Simulation summary

Task: estimate the LAK ΔSCF on r2SCAN geometries result for a Zn atom (neighbours O at 1.89, 2.04, 2.07, 2.11 and 2.37 Å; nearest metal Zn at 2.93 Å; 2.5 Å from the defect) at interstitial H (charge +1; as a hydroxyl; nearest metals In at 2.5 Å, Zn at 2.5 Å, Zn at 2.5 Å, Ga at 2.8 Å and Zn at 3.1 Å) in amorphous InGaZnO4 (a-InGaZnO4) (remark: not checked against measurements; a learned potential made the glass; without the cell's charged background, about 0.2 eV higher per unit of positive charge).
Answer: core-electron binding energy shift ΔCEBE of Zn 2p from the Zn mean in the defect-free film 0.24 eV

Task: estimate the HSE06 ΔSCF on r2SCAN geometries result for a Zn atom (with a share of the trapped electrons; neighbours O at 1.92 and 1.98 Å; nearest metal Zn at 2.49 Å; 3.0 Å from the defect) at interstitial H (charge -1; as a hydroxyl; nearest metals Zn at 2.4 Å, Zn at 2.4 Å, Zn at 2.4 Å, Zn at 2.6 Å and Zn at 2.7 Å) in amorphous In-Zn oxide (In:Zn = 1:5) (remark: not checked against measurements; a learned potential made the glass; metals trap two of the electrons, and in HSE06 such forms are almost never as stable as charge +1; includes a lasting rearrangement of the glass; without the cell's charged background, about 0.2 eV higher per unit of positive charge).
Answer: core-electron binding energy shift ΔCEBE of Zn 2p from the Zn mean in the defect-free film 0.73 eV

Q: What does LAK ΔSCF on r2SCAN geometries give for a Zn atom (with a share of the trapped electrons; neighbours O at 1.89, 1.98 and 2.48 Å; nearest metal Ga at 2.30 Å; 4.29 Å from the defect) at an O vacancy holding one H (charge -1; as H on metal; the missing O was bonded to 3 Ga; nearest metals Ga at 1.5 Å, Ga at 2.0 Å, Zn at 2.7 Å, Ga at 2.8 Å and Zn at 3.4 Å) in non-crystalline Ga-Zn oxide of metal composition Ga:Zn = 2:1 (remark: not checked against measurements; a learned potential made the glass; metals trap two of the electrons; without the cell's charged background, about 0.2 eV higher per unit of positive charge)?
A: The core-electron binding energy shift ΔCEBE of Zn 2p from the Zn mean in the defect-free film is -0.47 eV.

Task: estimate the r2SCAN ΔSCF result for a Zn atom (with a share of the trapped electrons; neighbours O at 1.92, 2.03 and 2.11 Å; nearest metal In at 2.49 Å; 4.28 Å from the defect) at interstitial H (charge -1; as a hydroxyl; nearest metals In at 2.3 Å, In at 2.5 Å, Zn at 2.5 Å, Zn at 2.6 Å and Zn at 2.7 Å) in amorphous In-Ga-Zn oxide (In:Ga:Zn = 2:1:3) (remark: not checked against measurements; a learned potential made the glass; metals trap two of the electrons, and in HSE06 such forms are almost never as stable as charge +1; without the cell's charged background, about 0.2 eV higher per unit of positive charge).
Answer: core-electron binding energy shift ΔCEBE of Zn 2p from the Zn mean in the defect-free film -0.02 eV

Task: estimate the r2SCAN ΔSCF result for the nearest metal to an H on metal at interstitial H (charge -1) in non-crystalline In-Zn oxide of metal composition In:Zn = 2:1 (remark: not checked against measurements; a learned potential made the glass; without the cell's charged background, about 0.2 eV higher per unit of positive charge; some sites may ionize in a larger cell; some sites include a lasting rearrangement of the glass; most sites probably have a lower form).
Answer: average Zn 2p binding energy shift for 16 sites occupied by Zn, with respect to the Zn average in the defect-free film 0.06 eV, minimum Zn 2p core-level binding-energy shift over 16 Zn sites (relative to the Zn mean in the defect-free film) -0.39 eV, Zn 2p core-level shift (CLS) from the mean Zn 2p BE of the defect-free film, maximum across the 16 sites that are Zn 0.45 eV, chemical shift of the Zn 2p binding energy with respect to its average in the defect-free film, averaged over the 11 Zn atoms bound to 3 O and 1 H 0.11 eV and chemical shift of the Zn 2p binding energy with respect to its average in the defect-free film, averaged over the 4 Zn atoms bound to 4 O and 1 H -0.01 eV

Task: estimate the LAK ΔSCF on r2SCAN geometries result for a Zn atom (neighbours O at 1.91, 1.97 and 2.03 Å; H at 1.66 Å; nearest metal Zn at 2.83 Å; 1.66 Å from the defect) at an O vacancy holding one H (charge +1; as H on metal; the missing O was bonded to 4 Zn; nearest metals Zn at 1.7 Å, Zn at 1.9 Å, Zn at 2.1 Å, Zn at 2.4 Å and Zn at 3.4 Å) in non-crystalline Ga-Zn oxide of metal composition Ga:Zn = 1:2 (remark: not checked against measurements; a learned potential made the glass; without the cell's charged background, about 0.2 eV higher per unit of positive charge).
Answer: core-electron binding energy shift ΔCEBE of Zn 2p from the Zn mean in the defect-free film 0.49 eV

Q: What does LAK ΔSCF on r2SCAN geometries give for a Zn atom (neighbours O at 1.94, 1.99, 2.02 and 2.08 Å; nearest metal Ga at 3.08 Å; 3.8 Å from the defect) at an O vacancy (charge +2; the missing O was bonded to 1 In, 2 Ga and 1 Zn; nearest metals In at 2.0 Å, Ga at 2.0 Å, Zn at 2.2 Å, Ga at 2.4 Å and Ga at 3.4 Å) in amorphous indium gallium zinc oxide with an atomic ratio of In:Ga:Zn = 2:3:1 (remark: not checked against measurements; a learned potential made the glass; includes a lasting rearrangement of the glass; without the cell's charged background, about 0.2 eV higher per unit of positive charge)?
A: The core-electron binding energy shift ΔCEBE of Zn 2p from the Zn mean in the defect-free film is 0.16 eV.